Simulation summary

According to PBE0, In6WO12 (R-3, #148) (-3.6% uniaxial strain along [0001], other dimensions held) has a calculated E_g of 4.71 eV.
According to MACE-MPA-0+D3(BJ) (machine-learned potential), In3Ga4P6As (R3m, #160) (-3% biaxial strain in the (0001) plane) has a volume per atom of 22.1 Å3/atom.
At the SevenNet-l3i5 (machine-learned potential) level, Ge4SSeTe2 (R3m) (at 3 GPa) (remark: without LO-TO splitting) shows a maximum zone-center phonon frequency (no LO-TO splitting) of 236 cm^-1.
According to SevenNet-0+D3(BJ) (machine-learned potential), KAgTiF6 (P312, #149) has an E_f of -2.76 eV per atom.